Calculated properties

Zr2TeO6 [P21/c]; r²SCAN+D4; magnetization M: 0.00 Bohr magnetons per atom
CaZnO2 [Pnma]; r2SCAN meta-GGA; magnetization M: 0.00 Bohr magnetons per atom
BaLaNb2O3N3 [R3]; HSE06 hybrid DFT; E_form: -2.12 eV/atom
MgSi2P2Cl2 [R-3m], temperature: 300; r²SCAN+rVV10; lattice thermal conductivity along the most conductive direction at 300 K (dispersion-corrected r2SCAN): 42.5 W m-1 K-1; isotopically pure average lattice thermal conductivity at 300 K (r2SCAN, BTE): 29.55 W m-1 K-1; MFP below which phonons contribute 50% of κ_lat at 300 K (r²SCAN, BTE): 99.2 nm; κ_lat along the a axis at 300 K from the phonon Boltzmann equation in r2SCAN: 42.55 W m-1 K-1; lattice thermal conductivity along the b axis at 300 K (BTE, r2SCAN): 42.55 W m-1 K-1; lattice thermal conductivity along [001] at 300 K obtained by solving the BTE with r2SCAN force constants: 1.23 W m-1 K-1
Cu2ZnSiTe2S2 [C2]; r²SCANh; magnetization M: 0.00 Bohr magnetons per atom
Tl2Ba2Mg11Sb2F34 [P-1]; r2SCAN meta-GGA; modulus of elasticity in shear: 34 GPa; modulus of elasticity in tension: 85 GPa
YAsO4 [P21/c]; r2SCAN meta-GGA; κ_lat along the a axis at 300 K from the phonon Boltzmann equation in r2SCAN: 3.10 W m-1 K-1; lattice thermal conductivity along the b axis at 300 K (BTE, r2SCAN): 3.01 W m-1 K-1; lattice thermal conductivity along [001] at 300 K obtained by solving the BTE with r2SCAN force constants: 3.33 W m-1 K-1; MFP below which phonons contribute 50% of κ_lat at 300 K (r²SCAN, BTE): 11.9 nm; isotopically pure average lattice thermal conductivity at 300 K (r2SCAN, BTE): 3.14 W m-1 K-1; relative weight of four-phonon processes in the scattering of heat-conducting phonons at 300 K (r2SCAN Boltzmann transport): 7.3 %
Cr2Mn3As3 [I4/mmm]; r2SCAN meta-GGA; magnetization M: 0.56 Bohr magnetons per atom
PdTe2Cl6 [P-1]; r²SCAN+rVV10; ρ: 3.79 g/cc; decomposition energy (negative if stable): 46 meV atom⁻¹; crystal binding energy relative to isolated atoms: 2.62 eV/atom
BeSiS3 [P42/mnm], (101) surface; r2SCAN meta-GGA; VBM depth below vacuum: 6.64 eV
Li17Mg5Pd7Ge7Te4 [R3m]; r²SCAN+rVV10, from the optical spectrum; plasma frequency ω_p of the free electrons: 3.31 eV
La5GaTi4O17 [Pnnm]; r2SCAN meta-GGA; modulus of elasticity in shear: 80 GPa; modulus of elasticity in tension: 206 GPa